Calculated properties

We ran r2SCAN meta-GGA on an H atom (neighbours Ga at 1.59 Å (which has 3 O), Ga at 2.09 Å (3 O); nearest O at 2.56 and 2.56 Å) at an O vacancy holding one H (charge 0; as H on metal; the missing O was bonded to 2 Ga and 2 Zn; nearest metals Ga at 1.8 Å, Ga at 2.1 Å, Zn at 2.5 Å, Zn at 2.9 Å and Zn at 2.9 Å) in amorphous InGaZnO_x (In/Ga/Zn molar ratio 1/3/6) (remark: not checked against measurements; a learned potential made the glass; this form is never the stable one in HSE06) and found that its ¹H a<sub>iso</sub> is 26.6 MHz, its ¹H hyperfine coupling tensor principal component (smallest in magnitude) is 21.5 MHz, its intermediate-magnitude principal value of the ¹H hyperfine tensor is 22.3 MHz and its principal value of A(¹H) with the largest magnitude is 36.0 MHz.

When an H that isn't a hydroxyl's at an O vacancy holding one H (charge 0; with one electron trapped on metals) in a-InGaZnO<sub>4</sub> cooled at a rate of 3 × 10¹² K/s is calculated with HSE06 on r2SCAN geometries (remark: not checked against measurements; a learned potential made the glass; such forms are almost never the stable ones; most sites may ionize in a larger cell; some sites aren't minima in HSE06; some sites have a separate and much higher structure than the next lower charge's), the isotropic ¹H hyperfine coupling, mean over the 3 sites where it's bonded to 2 Zn is 79 MHz.